Calculations on an O atom (in Br2HHfO; bonded to H and Hf, and to Hf of the surface) of the adsorbed product of the step O-HfBr3* + H2O → O-HfBr2(OH)* + HBr (earlier: HfBr4 binds at O-H and loses Br as HBr) on HfO$_{2}$(-111) (monoclinic, hydroxylated, 2.3 terminal OH nm⁻² + 2.3 bridging OH nm⁻²) (0.76 nm⁻² coverage) with PBEsol ΔSCF on r2SCAN+rVV10 geometries (remark: not checked against measurements; the product may have lower forms) yield an oxygen 1s core-electron binding energy shift (ΔCEBE) from O bonded to 2 H in gaseous H$_{2}$O of -3.13 eV.
With PBEsol ΔSCF on HSE06 geometries, we obtain for an O atom (bonded to 1 Ge at 1.75 Å and 1 Hf at 2.10 Å with an angle of 155°; 3.2 Å from the defect's centre; 0.6 Å into the amorphous HfO2 from the interface) at a Ge dangling bond (backed by three Ge) with added F (charge 0; 0.1 Å into the amorphous HfO2 from the interface) in a stack of HfO$_{2}$ on (001) germanium (remark: atoms' shifts narrowly missed their lab check; one small model of the interface; includes a wider rearrangement of the stack; atoms move off their sites) an E$_{B}$(O 1s, with defect) − E$_{B}$(O 1s, same atom without defect) of 0.41 eV, a ΔE$_{B}$^initial(O 1s) vs. the same atom without the defect of 0.91 eV and a screening part of the defect-induced O 1s core-level shift (same atom, with vs. without the defect) of -0.50 eV.
Calculations on an O atom (of a hydroxyl; neighbours In at 2.08 Å (which has 4 O), In at 2.31 Å (5 O); H at 0.968 Å; 0.97 Å from the defect) at interstitial H (charge -1; as a hydroxyl; nearest metals In at 2.7 Å, In at 2.8 Å, In at 2.9 Å, In at 3.2 Å and In at 3.7 Å) in amorphous In$_{2}$O$_{3}$ (a-In$_{2}$O$_{3}$) with r2SCAN ΔSCF (remark: a learned potential made the glass; metals trap two of the electrons, and in HSE06 such forms are almost never as stable as charge +1; without the cell's charged background, about 0.2 eV higher per unit of positive charge) yield a XPS chemical shift ΔE$_{b}$ of the O 1s level relative to its mean in the defect-free film of 0.93 eV.
Calculations on an O atom (of a hydroxyl; neighbours Ga at 1.91 Å (which has 5 O), Zn at 2.15 Å (4 O); H at 0.977 Å; 0.98 Å from the defect) at interstitial H (charge -1; as a hydroxyl; nearest metals Ga at 2.4 Å, In at 2.5 Å, Ga at 2.7 Å, Zn at 2.7 Å and In at 2.7 Å) in amorphous 2:1:1 indium-gallium-zinc oxide with LAK ΔSCF on r2SCAN geometries (remark: a learned potential made the glass; metals trap two of the electrons, and in HSE06 such forms are almost never as stable as charge +1; includes a lasting rearrangement of the glass; without the cell's charged background, about 0.2 eV higher per unit of positive charge) yield a XPS chemical shift ΔE$_{b}$ of the O 1s level relative to its mean in the defect-free film of 0.72 eV.
Calculations on an O atom (bonded to 2 Si at 1.62 to 1.69 Å with an angle of 154°; 2.2 Å from the defect's centre; 1.9 Å into the Si from the interface) at a Si vacancy (charge -1; spin moment 1 μB; 2.1 Å into the Si from the interface) in a stack of SiO2 on Si(001) under 1.5% biaxial tension with HSE06 ΔSCF (remark: atoms' shifts narrowly missed their lab check; one small model of the interface; the mean of any spin-split line; atoms move off their sites; includes this model's interface dipole) yield an O 1s core-electron binding energy shift (ΔCEBE), zeroed at the interior average of the amorphous SiO$_{2}$ film without the defect of -2.43 eV.
Calculations on an O atom (bonded to 3 Hf at 2.02 to 2.09 Å; 2.5 Å from the defect's centre; 3.3 Å into the monoclinic HfO2 from the interface) at an O vacancy (charge -2; 2.5 Å into the monoclinic HfO2 from the interface) in a stack of layer of (001)-oriented m-HfO$_{2}$ with an amorphous SiO$_{2}$ underlayer with HSE06 ΔSCF (remark: atoms' shifts narrowly missed their lab check; one small model of the interface) yield an O 1s BE shift vs. the mean BE inside defect-free m-HfO$_{2}$ of -0.97 eV.
With r2SCAN ΔSCF on HSE06 geometries, we obtain for an O atom (bonded to 1 Zn at 2.04 Å and 2 In at 2.11 to 2.16 Å; 2.8 Å from the defect's centre; 2.6 Å into the amorphous InGaZn4O7 from the interface) at interstitial O (charge -2; 2.2 Å into the amorphous InGaZn4O7 from the interface) in a stack of amorphous Al2O3 on amorphous InGaZn4O7 (remark: atoms' shifts narrowly missed their lab check; one small model of the interface; includes a wider rearrangement of the stack) an O 1s core-electron binding energy shift (ΔCEBE), zeroed at the interior average of the amorphous InGaZn$_{4}$O$_{7}$ film without the defect of -1.08 eV.
With LAK ΔSCF on r2SCAN geometries, we obtain for an O atom (neighbours Zn at 1.92 Å (which has 5 O), Zn at 1.94 Å (4 O), Ga at 1.95 Å (4 O), Zn at 2.02 Å (4 O); 3.64 Å from the defect) at interstitial H (charge -1; as H on metal; nearest metals Zn at 1.6 Å, Ga at 1.7 Å, Ga at 3.1 Å, Zn at 3.2 Å and Zn at 3.4 Å) in amorphous Ga-Zn mixed oxide with a molar Ga-to-Zn ratio of 1:5 (remark: not checked against measurements; a learned potential made the glass; usually not the lowest form at this charge; without the cell's charged background, about 0.2 eV higher per unit of positive charge) a XPS chemical shift ΔE$_{b}$ of the O 1s level relative to its mean in the defect-free film of -0.06 eV.
With r2SCAN ΔSCF on r2SCAN+rVV10 geometries, we obtain for an O atom (in HIOSb; bonded to H and Sb; accepting an H bond from O, donating an H bond to O) of the adsorbed product of the step O-SbI2* + H2O → O-SbI(OH)* + HI (earlier: SbI3 binds at O-H and loses I as HI) on α-cristobalite SiO2(101) with 4.9 single silanols per nm² (coverage 0.61 per nm²) (remark: not checked against measurements; the product may have lower forms; less sure, as electrons probably drifted into a level that the hole pulls down) an oxygen 1s core-electron binding energy shift (ΔCEBE) from O bonded to 2 H in gaseous H$_{2}$O of -2.20 eV and an O 1s core-level shift minus its initial-state part, relative to O bonded to 2 H in gas-phase H$_{2}$O of -3.01 eV.
Calculations on an O atom (neighbours Ga at 1.83 Å (which has 4 O), Ga at 1.96 Å (4 O), Zn at 1.98 Å (4 O); 2.56 Å from the defect) at an O vacancy holding one H (charge +1; as H on metal; the missing O was bonded to 2 Ga and 1 Zn; nearest metals Zn at 1.6 Å, Ga at 1.7 Å, Ga at 3.1 Å, Ga at 3.1 Å and Ga at 3.3 Å) in amorphous 1:4:1 indium-gallium-zinc oxide with HSE06 ΔSCF on r2SCAN geometries (remark: not checked against measurements; a learned potential made the glass; without the cell's charged background, about 0.2 eV higher per unit of positive charge) yield a XPS chemical shift ΔE$_{b}$ of the O 1s level relative to its mean in the defect-free film of -0.45 eV.
Calculations on an O atom (neighbours Zn at 1.94 Å (which has 4 O), Zn at 2.05 Å (4 O), In at 2.07 Å (5 O), Zn at 2.13 Å (4 O); 1.94 Å from the defect) at an O vacancy (charge +2; the missing O was bonded to 1 In, 1 Ga and 1 Zn; nearest metals Zn at 1.9 Å, In at 2.2 Å, Zn at 2.5 Å, Ga at 3.1 Å and Zn at 3.4 Å) in amorphous InGaZnO$_{4}$ generated with a cooling rate of 270 K/ps with HSE06 ΔSCF on r2SCAN geometries (remark: not checked against measurements; a learned potential made the glass; includes a lasting rearrangement of the glass; without the cell's charged background, about 0.2 eV higher per unit of positive charge) yield a XPS chemical shift ΔE$_{b}$ of the O 1s level relative to its mean in the defect-free film of 0.18 eV.
With LAK ΔSCF on r2SCAN geometries, we obtain for an O atom (neighbours Ga at 1.86 Å (which has 4 O), Ga at 1.87 Å (4 O), Zn at 1.98 Å (4 O); 2.4 Å from the defect) at an O vacancy (charge +2; the missing O was bonded to 2 Ga and 1 Zn; nearest metals Zn at 1.7 Å, Ga at 2.2 Å, Ga at 2.6 Å, Ga at 3.1 Å and Zn at 3.1 Å) in amorphous Ga-Zn mixed oxide with a molar Ga-to-Zn ratio of 2:1 (remark: not checked against measurements; a learned potential made the glass; includes a lasting rearrangement of the glass; without the cell's charged background, about 0.2 eV higher per unit of positive charge) a XPS chemical shift ΔE$_{b}$ of the O 1s level relative to its mean in the defect-free film of 0.61 eV.
Calculations on an O atom (neighbours Zn at 2.00 Å (which has 3 O), In at 2.11 Å (6 O), In at 2.20 Å (6 O), Zn at 2.38 Å (4 O); 2.7 Å from the defect) at an O vacancy holding two H (charge 0; as two H on metals; the missing O was bonded to 2 In and 2 Zn; nearest metals In at 2.1 Å, Zn at 2.2 Å, Zn at 2.4 Å, In at 2.8 Å and Zn at 3.0 Å) in amorphous In-Zn oxide (In:Zn = 1:2) with HSE06 ΔSCF on r2SCAN geometries (remark: not checked against measurements; a learned potential made the glass; includes a lasting rearrangement of the glass) yield a XPS chemical shift ΔE$_{b}$ of the O 1s level relative to its mean in the defect-free film of -0.36 eV.
With LAK ΔSCF on r2SCAN geometries, we obtain for an O atom (neighbours Ga at 1.84 Å (which has 4 O), Zn at 1.87 Å (4 O), Ga at 1.93 Å (3 O); 2.63 Å from the defect) at an O vacancy holding one H (charge -1; as H on metal; the missing O was bonded to 2 Ga and 2 Zn; nearest metals Zn at 1.8 Å, Zn at 2.2 Å, Ga at 2.7 Å, Ga at 3.1 Å and Ga at 3.4 Å) in amorphous 1:3:6 indium-gallium-zinc oxide (remark: not checked against measurements; a learned potential made the glass; it may ionize in a larger cell; metals trap two of the electrons, and in HSE06 such forms are almost never as stable as charge +1; without the cell's charged background, about 0.2 eV higher per unit of positive charge) a XPS chemical shift ΔE$_{b}$ of the O 1s level relative to its mean in the defect-free film of -0.02 eV.
Calculations on an O atom (bonded to 4 Hf at 2.08 to 2.41 Å; 4.6 Å from the defect's centre; 5.2 Å into the amorphous HfO2 from the other interface) at an O vacancy (charge +2; 4.2 Å into the amorphous HfO2 from the interface) in a stack of amorphous HfO$_{2}$ on single-layer WS$_{2}$ with r2SCAN ΔSCF on HSE06+D3(BJ) geometries (remark: atoms' shifts narrowly missed their lab check; one small model of the interface) yield an E$_{B}$(O 1s, with defect) − E$_{B}$(O 1s, same atom without defect) of 0.50 eV.
With r2SCAN ΔSCF on HSE06 geometries, we obtain for an O atom (bonded to 1 H at 0.97 Å, 1 Zn at 2.04 Å and 2 In at 2.12 to 2.32 Å; bonded to the added H; 5.4 Å into the amorphous InGaZnO4 from the interface) at interstitial H (charge +1; 5.8 Å into the amorphous InGaZnO4 from the interface) in a stack of non-crystalline HfO$_{2}$ layer over a non-crystalline InGaZnO$_{4}$ underlayer (remark: atoms' shifts narrowly missed their lab check; one small model of the interface) an O 1s core-electron binding energy shift (ΔCEBE), zeroed at the interior average of the amorphous InGaZnO$_{4}$ film without the defect of 2.11 eV.
Calculations on an O atom (bonded to 2 Al at 1.76 to 1.86 Å and 1 Ga at 2.12 Å; 2.5 Å from the defect's centre; 1.2 Å into the amorphous Al2O3 from the interface) at interstitial H (charge -1; 1.1 Å into the amorphous Al2O3 from the interface) in a stack of amorphous-Al$_{2}$O$_{3}$/β-Ga$_{2}$O$_{3}$(-201) stack with HSE06 ΔSCF (remark: atoms' shifts narrowly missed their lab check; one small model of the interface; the glass has partly ordered; includes this model's interface dipole) yield an O 1s core-level shift relative to the mean line in defect-free β-Ga$_{2}$O$_{3}$ of -0.66 eV.
Calculations on an O atom (bonded to 1 H at 1.00 Å, 1 C at 1.52 Å and 1 Si at 1.84 Å; bonded to the added H; 1.1 Å into the amorphous SiO2 from the interface) at interstitial H (charge +1; 1.3 Å into the amorphous SiO2 from the interface) in a stack of SiO$_{2}$ on (1-100) 4H-SiC with PBEsol ΔSCF on HSE06 geometries (remark: atoms' shifts narrowly missed their lab check; one small model of the interface) yield an E$_{B}$(O 1s, with defect) − E$_{B}$(O 1s, same atom without defect) of 3.07 eV, a ΔE$_{B}$^initial(O 1s) vs. the same atom without the defect of 2.94 eV and a screening part of the defect-induced O 1s core-level shift (same atom, with vs. without the defect) of 0.13 eV.
With r2SCAN ΔSCF, we obtain for an O atom (neighbours Ga at 1.90 Å (which has 4 O), In at 2.05 Å (5 O), In at 2.16 Å (5 O); 2.36 Å from the defect) at interstitial H (charge -1; as H on metal; nearest metals Ga at 1.7 Å, In at 1.9 Å, Ga at 2.9 Å, Ga at 3.0 Å and In at 3.5 Å) in amorphous In-Ga mixed oxide with a molar In-to-Ga ratio of 1:1 (remark: not checked against measurements; a learned potential made the glass; usually not the lowest form at this charge; without the cell's charged background, about 0.2 eV higher per unit of positive charge) a XPS chemical shift ΔE$_{b}$ of the O 1s level relative to its mean in the defect-free film of -0.60 eV.
Calculations on an O atom (neighbours Ga at 1.79 Å (which has 4 O), Ga at 1.91 Å (5 O), In at 2.11 Å (5 O), In at 2.51 Å (6 O); 2.61 Å from the defect) at interstitial H (charge -1; as H on metal; nearest metals Ga at 1.6 Å, In at 2.5 Å, Ga at 2.7 Å, Ga at 2.8 Å and In at 3.5 Å) in amorphous In-Ga mixed oxide with a molar In-to-Ga ratio of 1:2 with LAK ΔSCF on r2SCAN geometries (remark: not checked against measurements; a learned potential made the glass; usually not the lowest form at this charge; includes a lasting rearrangement of the glass; without the cell's charged background, about 0.2 eV higher per unit of positive charge) yield a XPS chemical shift ΔE$_{b}$ of the O 1s level relative to its mean in the defect-free film of 0.24 eV.
Calculations on an O atom (bonded to C and Hf, and to Al of the surface) of intact adsorbed Hf(OtBu)4 on a-Al$_{2}$O$_{3}$ (7.2 OH/nm²) (0.45 nm⁻² coverage) with HSE06 ΔSCF on r2SCAN+rVV10 geometries (remark: not checked against measurements; one small patch, and a learned potential made the glass; the surface is metastable, as it has a lower form; partly dissociated, with a bond stretched by over 18%; a bond of the surface opens) yield a core-level O 1s binding-energy shift (relative to O bonded to C and Hf in gaseous Hf(OtBu)4) of 0.12 eV.
With r2SCAN ΔSCF, we obtain for an O atom (of a hydroxyl; neighbours Zn at 2.09 Å (which has 5 O), In at 2.13 Å (5 O), In at 2.49 Å (5 O); H at 1.002 Å; 1.0 Å from the defect) at interstitial H (charge -1; as a hydroxyl; nearest metals Zn at 2.3 Å, Zn at 2.4 Å, In at 2.5 Å, Zn at 2.7 Å and Ga at 2.8 Å) in amorphous In-Ga-Zn oxide (In:Ga:Zn = 5:1:3) (remark: a learned potential made the glass; the structure isn't a minimum in HSE06; it may ionize in a larger cell; metals trap two of the electrons, and in HSE06 such forms are almost never as stable as charge +1; includes a lasting rearrangement of the glass; without the cell's charged background, about 0.2 eV higher per unit of positive charge) a XPS chemical shift ΔE$_{b}$ of the O 1s level relative to its mean in the defect-free film of 1.26 eV.
With PBEsol ΔSCF on r2SCAN geometries, we obtain for a defect pair of a carbon substitutional on oxygen and a lanthanum substitutional on hafnium in hafnium zirconate (HfZrO$_{4}$) [Pc] (polar orthorhombic phase, Hf and Zr in alternate (001) planes, charge -1, on the O site with 2 Hf at 2.12 to 2.24 Å and 2 Zr at 2.15 to 2.26 Å, atom: O with 1 Zr at 2.02 Å, 1 Hf at 2.05 Å and 1 La at 2.29 Å, 2.3 Å from the defect) (remark: such values missed their lab check) an O 1s binding energy shift with respect to the corresponding site in the pristine bulk of -0.43 eV and an O 1s binding energy minus its site-averaged value in the defect-free lattice of -0.66 eV.
With PBEsol ΔSCF on HSE06 geometries, we obtain for an O atom (bonded to 2 Ga at 1.81 to 1.89 Å and 1 Zn at 1.92 Å; 3.8 Å from the defect's centre; 5.7 Å into the amorphous InGa3Zn2O8 from the other interface) at an O vacancy with added 2 H (charge +2; 5.9 Å into the amorphous InGa3Zn2O8 from the interface) in a stack of non-crystalline HfO$_{2}$ layer over a non-crystalline InGa$_{3}$Zn$_{2}$O$_{8}$ underlayer (remark: atoms' shifts narrowly missed their lab check; one small model of the interface; includes a wider rearrangement of the stack; atoms move off their sites; the passivant doesn't stay bonded at the defect) an E$_{B}$(O 1s, with defect) − E$_{B}$(O 1s, same atom without defect) of -0.19 eV, a ΔE$_{B}$^initial(O 1s) vs. the same atom without the defect of -0.33 eV and a screening part of the defect-induced O 1s core-level shift (same atom, with vs. without the defect) of 0.14 eV.